Compound & Space group & Functional & abs. cross section per particle volume (small sphere in water, 400–700 nm) [μm²/μm³] & abs. cross section per particle volume (small sphere in water, 700–1350 nm) [μm²/μm³] \\
\hline
Fe1 Mn1 V2 & No. 225 & DFT-r2SCAN & 12 & 5.9 \\
BaMg3Zn & P21/m & DFT-r2SCAN & 20 & 4.4 \\
BaPdSn & P21/c & DFT-r2SCAN & 23 & 5.9 \\
Cu1 Ga1 P1 Pd4 & No. 123 & DFT-r2SCAN & 18 & 5.8 \\
Ti6O2N & Pnnm & DFT-r2SCAN & 13 & 4.7 \\
Ba2 Cu2 In1 & No. 65 & DFT-r2SCAN & 26 & 8.0 \\
MoCuP2 & P63/mmc & DFT-r2SCAN & 11 & 4.9 \\
S8 Sc1 Sr3 Y3 & No. 166 & DFT-r2SCAN & 2.9 & 25 \\
La3Ag2Au4 & C2/m & DFT-r2SCAN & 34 & 4.2 \\
Hf3 Sc1 & No. 25 & DFT-r2SCAN & 12 & 5.4 \\
B1 Rh1 Ru2 Y1 & No. 123 & DFT-r2SCAN & 11 & 6.5 \\
Al1 Hf3 Zn3 & No. 44 & DFT-r2SCAN & 17 & 6.7 \\
Ba1 Bi2 Pd2 & No. 139 & r2SCAN+rVV10 & 24 & 7.9 \\
Ni1 Y2 Zn16 & No. 160 & DFT-r2SCAN & 12 & 4.7 \\
Al3 Hf2 Ni1 Pt2 Zr1 & No. 38 & DFT-r2SCAN & 13 & 3.9 \\
Ge2 Ho1 Rh2 & No. 139 & DFT-r2SCAN & 20 & 5.3 \\
SrCaAs2 & P-62m & r2SCAN+rVV10 & 5.6 & 0.22 \\
Ir1 Sc2 Zn1 & No. 123 & DFT-r2SCAN & 17 & 7.1 \\
Au1 Ba1 Si3 Sr1 & No. 69 & DFT-r2SCAN & 11 & 6.1 \\
Ba3 Bi2 Cd1 O9 & No. 164 & DFT-r2SCAN & 6.4 & 3.8 \\
Br3 Cl2 N1 Y4 & No. 12 & r2SCAN+rVV10 & 30 & 6.1 \\
Ca1 Co2 Ga1 & No. 194 & DFT-r2SCAN & 22 & 6.1 \\
La5 P1 Pb3 & No. 193 & DFT-r2SCAN & 15 & 5.4 \\
Ga1 Y3 & No. 71 & DFT-r2SCAN & 17 & 6.6 \\
Al1 Ca3 N1 & No. 221 & DFT-r2SCAN & 17 & 18 \\
As1 Nb1 Si1 & No. 129 & DFT-r2SCAN & 6.3 & 3.6 \\
Ru4 Sc1 Zr5 & No. 123 & DFT-r2SCAN & 11 & 4.5 \\
Mg1 S4 Sc3 & No. 139 & DFT-r2SCAN & 41 & 9.6 \\
Mg5Rh4Ag & P4/mmm & DFT-r2SCAN & 25 & 4.9 \\
YMnCoP2 & I-4m2 & DFT-r2SCAN & 16 & 6.4 \\
Au2 Pd3 Sc4 & No. 12 & DFT-r2SCAN & 20 & 7.6 \\
Hf1 P1 Ru1 & No. 62 & DFT-r2SCAN & 11 & 3.1 \\